ordered Mg$_{0.4}$Zn$_{0.6}$O (No. 44) was studied in DFT (PBEsol), where its ε(0) equals 8.1. Within DFT (PBEsol), BCoLuN (No. 129) (remark: without LO-TO splitting) is found to have a highest optical phonon frequency at Γ of 954 cm-1.